r²SCAN, with independent particles gives V₃AsN in No. 63 an extinction coefficient k of the film at 365 nm of 2.60 and a film refractive index at 365 nm of 2.32.
r²SCAN, with independent particles gives Y4PtCu3 in Pmm2 an extinction coefficient k of the film at 365 nm of 1.93 and a film refractive index at 365 nm of 2.04.